When As substituting for O (site 4 of 6) in La3YO6 (P3m1) (1 in 18) is calculated with HSE06@PBE, the calculated largest spacing between adjacent energy levels near the Fermi level is 2.685 eV, the calculated highest occupied to lowest unoccupied eigenvalue gap is 0.840 eV, the total magnetic moment per cell is 1 Bohr magnetons and the highest spin moment of any atom is 0.244 Bohr magnetons. We ran DFT-r2SCAN on arsenic substituting for sulfur (next to 1 Ca and 3 Cd) in ordered Cd0.5Hg0.5CaS2 (P3m1) (1 out of 16) and found that its total magnetic moment per cell is 1 Bohr magnetons and its highest spin moment of any atom is 0.405 Bohr magnetons.